First-principles data

Q: What does DFT-r2SCAN give for Cs₃Ca₄F₁₂ (Im3̄m, #229)?
A: The V/N is 19.4 Å³ per atom.

Task: estimate the DFT-r2SCAN result for Ca₂AgAu₄Ga₃ (P4̄m2, #115).
Answer: imaginary part of the dielectric constant due to interband transitions at 0.5 eV 83, imaginary part of the dielectric constant due to interband transitions at 0.75 eV 44, imaginary part of the dielectric constant due to interband transitions at 1 eV 28, imaginary part of the dielectric constant due to interband transitions at 1.25 eV 23, imaginary part of the dielectric constant due to interband transitions at 1.5 eV 22 and imaginary part of the dielectric constant due to interband transitions at 2 eV 11

Q: What does DFT-r2SCAN give for Sr₂IrPt₃Si₄ (P4̄m2, #115)?
A: The V/N is 18.0 Å³ per atom.

Q: What does DFT-HSE06 give for HoMoO₄Br (P1̄, #2) (remark: 4f levels left out)?
A: The theoretical E_gap is 2.99 eV.

Q: What does r2SCAN+rVV10 give for C12H15N3O (P-1)?
A: The C44 is 9.3 GPa, the C55 is 5.0 GPa, the C66 is 6.2 GPa, the C14 is -0.7 GPa, the C15 is -1.1 GPa and the C16 is 0.5 GPa.

Task: estimate the DFT-r2SCAN result for La₅Pb₃Sb (P6₃/mcm, #193).
Answer: closest La–Sb contact distance 3.13 Å and closest La–Pb contact distance 3.42 Å

Q: What does DFT-HSE06 give for Sr₆Sn₂Ge (P6̄2m, #189)?
A: The theoretical E_gap is 0.00 eV.

Task: estimate the r2SCAN+rVV10 result for K₄Sn₃Se₈ (Ccce, #68).
Answer: effective hole mass along the crystallographic c axis 1.8 m₀, m_h* (∥ a) 2.0 m₀ and hole mass along the b-axis 16 m₀